cubic BiNbRh in F4̄3m, no. 216
functional: DFT (PBEsol)
magnetic moment per atom: 0.28 μ_B/atom

CAl4Cl6O in R3m
functional: rVV10
min. optical phonon freq. at Γ (imag. as negative): -87.19 cm-1